Ti-doped SnO2 (P42/mnm, 6.25% of Sn sites substituted, 1.7×10²¹ cm⁻³), regularly spaced neutral dopants, constrained to the pristine r2SCAN cell, no SO coupling by TASK on r2SCAN geometries (remark: not checked against measurements) => mean energy of the second-lowest Ti d level in the conduction band (above the valence band edge) 3.81 eV, bottom of the second-lowest Ti d level in the conduction band (above the valence band edge) 3.74 eV, top of the second-lowest Ti d level in the conduction band (above the valence band edge) 3.88 eV, filling of the second-lowest Ti d level in the conduction band 0.0 %, share on Ti of the second-lowest Ti d level in the conduction band 83 %